## Cr3Mo (space group No. 63)
LDA results
bulk elastic modulus: 293 GPa

## RuGe2 (space group C2/m)
HSE06 with spin-orbit coupling results
HSE06+SOC band gap: 0.14 eV
E_inv (HSE06, negative for inverted bands): 0.94 eV

## V4FeLi3O12 (space group No. 5)
derived from Berry phases for the Born charges (r2SCAN+U) results
maximum principal-axis Born charge Z* for V: 6.34 e

## InPdY (space group No. 189)
r²SCAN results
shear modulus G: 32 GPa
Young's modulus E: 86 GPa

## chalcopyrite zinc silicon arsenide
r²SCAN results
magnetic moment per atom: 0.00 μB/atom

## hexaindium heptasulfide (space group No. 11), wavelength: 2000
HSE06 with independent particles, at 2000 nm results
refractive index n at 2000 nm from the HSE06 band structure (below the direct band gap): 2.876
HSE06 birefringence at 2000 nm (if below the direct band gap): 0.087

## Sn3Zr5B (space group No. 193), (0001) surface plane
r²SCAN results
E_vac − EF: 3.35 eV

## In5Cu2Zr4 (space group No. 10), (1 0 0) surface plane
r²SCAN results
E_vac − EF: 4.51 eV

## VWNi6 (space group P4/mmm)
r²SCAN results
remark: the magnetic order is undecided
magnetic moment per atom: 0.00 μB/atom

## cubic boron arsenide
a calculation of effective masses (r2SCAN on HSE06's structure, without spin-orbit coupling) results
m*_DOS,e: 1.21 m_e
hole density-of-states effective mass: 0.97 m_e
avg. mh*: 0.28 m_e
smallest splitting between the lowest and next conduction bands near the conduction band minimum: 0.48 eV
lightest principal electron mass: 0.30 m_e
effective electron mass mn* in the direction of largest mass: 0.30 m_e

## VMn2O5 (space group No. 62), temperature: 300
r2SCAN+U results
four-phonon scattering fraction for heat-carrying modes at room temperature from the Boltzmann transport equation with r2SCAN+U: 14.2 %
thermal-conductivity-weighted median phonon mean free path Λ50 at room temperature (Boltzmann transport, r2SCAN with Hubbard U): 14.5 nm

## Zn2La4O (space group No. 139), (1 0 5) surface plane
r2SCAN+rVV10 results
E_vac − EF: 2.80 eV